Simulation summary

Calculations on ordered Ba0.5Sr0.5O2 (Pmmm) with SevenNet-l3i5 (machine-learned potential) yield a mixing enthalpy with respect to Immm SrO2 and Immm BaO2 of 33.77 meV per atom. Calculations on InAlPSb(11-20) (R3m) (4.2 Å film) with GGA-PBEsol yield a surface energy of 0.37 J/m^2. With r²SCAN, we obtain for Ru2CuAl3(010) (Cmmm) (12.5 Å film) a surface energy of 2.21 J/m^2. With GGA-PBEsol, we obtain for the (110) surface of ScTi4Ir5 (P4/mmm) (4.2 Å film) a surface energy of 2.25 J/m^2. Calculations on Y3ZnGa3Ge2 (P-62m) with r²SCAN yield a unit-cell parameter a of 7.104 angstrom, a c-axis length of 4.114 angstrom, a ρ of 6.340 g cm⁻³, a mean NN distance of 2.746 angstrom and a minimum distance between any two atoms of 2.691 angstrom. With r2SCAN+SOC, we obtain for Ca2Pd2Au3(001) (C2/m) (12.8 Å film) (remark: doubtful: it includes the strain energy of another functional's geometry) a surface energy of 1.18 J/m^2. With optB86b-vdW, we obtain for a neutral Rh-site vacancy in RuRh2Co (P4/mmm) (32-atom cell) a D(E) averaged from about 0.4 eV below to about 0.4 eV above EF of 1.362 states/eV per atom, a DOS spin polarization near EF of -20.38 %, a total spin magnetic moment of the cell of 15.71 μB and a largest on-site spin moment of 1.748 μB. Calculations on a neutral Te-site vacancy (site 2 of 3) in Pb3Zn2S2Te3 (Cm) (30-atom cell) with mBEEF yield a calculated largest energy gap near the Fermi level of 0.569 eV and a calculated HOMO-LUMO energy gap ΔEHL of 0.569 eV.